## C15H10KNO5 (P2_1, #4)
HSE06 hybrid DFT results
computed smallest direct gap: 2.97 eV
bandgap calculated with spin–orbit coupling (SOC): 2.93 eV

## Li2Fe2Br7 (Pc, #7)
r2SCAN+U+rVV10 results
magnetic moment: 0.0 μB/atom